First-principles data

Crystal, Space group, Case, Theory, Remark, Result
FePt4PdP, No. 123, "neutral Pt-on-Pd antisite defect, 28-atom simulation cell, with respect to the elemental phases", PET-OMat-S (machine-learned potential), not the ground state, formation energy -0.01 eV
MgLa2P2, -, "(100) film, about 12 Å thick (on the ordered crystal's own axes), with Y for the outermost La", HSE12s, -, computed band gap 0.00 eV
TaW4S9Te, No. 160, "neutral W vacancy (site 2 of 4), supercell of 45 atoms", rVV10, -, density of states within about 0.4 eV of the Fermi level 0.257 states/eV per atom
ZrRhZnIn, No. 216, "(110) slab, 4.6 Å thin film", PBEsol+DMFT, -, largest lasting moment of a d shell in the paramagnet 0.059 μB; largest instantaneous moment of a d shell 1.200 μB; mass enhancement of the quasiparticles 1.029